{"formula": "gaseous SnBrI3", "case": "name: bromotriiodotin", "xc": "binary-encounter-Bethe (BEB) theory on Hartree-Fock orbitals with an ωB97M-V threshold", "remark": "not checked against measurements", "total electron-impact ionization cross section at 70 eV [Å²]": 21.7, "total electron-impact ionization cross section at 100 eV [Å²]": 19.9, "total electron-impact ionization cross section at 200 eV [Å²]": 14.4, "total electron-impact ionization cross section at 500 eV [Å²]": 7.87, "total electron-impact ionization cross section at 1000 eV [Å²]": 4.63}
{"formula": "gaseous SiMe(OH)", "case": "name: hydroxo(methyl)silicon", "xc": "binary-encounter-Bethe (BEB) theory on Hartree-Fock orbitals with an ωB97M-V threshold", "remark": "not checked against measurements", "total electron-impact ionization cross section at 70 eV [Å²]": 8.10, "total electron-impact ionization cross section at 100 eV [Å²]": 7.80, "total electron-impact ionization cross section at 200 eV [Å²]": 6.12, "total electron-impact ionization cross section at 500 eV [Å²]": 3.56, "total electron-impact ionization cross section at 1000 eV [Å²]": 2.15}
{"formula": "gaseous SeCl(NEtMe)", "case": "name: chloro(ethylmethylamido)selenium", "xc": "binary-encounter-Bethe (BEB) theory on Hartree-Fock orbitals with an ωB97M-V threshold", "remark": "not checked against measurements", "total electron-impact ionization cross section at 70 eV [Å²]": 17.1, "total electron-impact ionization cross section at 100 eV [Å²]": 16.5, "total electron-impact ionization cross section at 200 eV [Å²]": 12.9, "total electron-impact ionization cross section at 500 eV [Å²]": 7.44, "total electron-impact ionization cross section at 1000 eV [Å²]": 4.48}
{"formula": "gaseous AsHBr2", "case": "name: dibromoarsine", "xc": "binary-encounter-Bethe (BEB) theory on Hartree-Fock orbitals with an ωB97M-V threshold", "remark": "not checked against measurements", "total electron-impact ionization cross section at 70 eV [Å²]": 11.9, "total electron-impact ionization cross section at 100 eV [Å²]": 11.1, "total electron-impact ionization cross section at 200 eV [Å²]": 8.20, "total electron-impact ionization cross section at 500 eV [Å²]": 4.55, "total electron-impact ionization cross section at 1000 eV [Å²]": 2.69}